trigonal FeZr$_{6}$Te$_{2}$ (P31m, no. 157), Se$_{\mathrm{Te}}$, 1 in every 6 substituted
functional: PBEsol
density of states within about 0.4 eV of the Fermi level: 0.841 states/eV per atom

trigonal AlGa$_{2}$N$_{2}$As (P3m1, no. 156), O$_{\mathrm{N}}$ (next to 4 Ga), 1 in every 8 substituted
functional: PBEsol
density of states within about 0.4 eV of the Fermi level: 0.189 states/eV per atom